Calculated properties

compound & symmetry & system & method & density of states within about 0.2 eV of the Fermi level [states/eV per atom] \\
\hline
Sc3Rh2In3 & P-62m & (10-10) surface, 6.4 Å film & r2SCAN+SOC & 0.818 \\
Ag2AsSe3 & Imm2, #44 & (010) facet, 12.0-Å-thick slab & BLYP & 0.441 \\
Ag2CuMg & - & thin (110)-oriented layer, approx. thickness 11 Å, Au instead of the outermost Ag & HSE06 hybrid DFT & 0.251 \\
W2Ga2Al7 & C2/m & (010) surface, 12.2 Å film & optB86b-vdW & 0.524 \\